Computed values

HSE06 on r²SCAN geometries predicts that an O atom (bonded to 3 In and 1 Zn; 3.57 Å from the defect) at interstitial H (charge +1; as a hydroxyl; nearest metals In at 2.6 Å, In at 2.6 Å, In at 2.6 Å, In at 2.8 Å and In at 3.4 Å) in In-Zn-O in the amorphous phase (In:Zn at. ratio 5:1) (remark: such values missed their lab check; a learned potential made the glass; the sign means little, as η is near 1) has a ¹⁷O quadrupolar coupling constant C_Q of -2.53 MHz.
HISS predicts that H interstitial near the interface of SiO2 on Si(001) at +1.5% biaxial strain (1.2 Å into the amorphous SiO2 from interface 1, bonded to 1 Si at charge +1, bonded to 1 H at charge -1) (remark: one site in one model; one charge is only metastable; includes a wider rearrangement of the stack; its rebonding leaves an atom further out short of a bond; the defect moves or rebonds away from this site; not converged with the cell's size; its depth differs with its charge; the same calculation in HSE06 missed its lab check) has a (+1/-1) charge transition level above the Si VBM of 1.29 eV.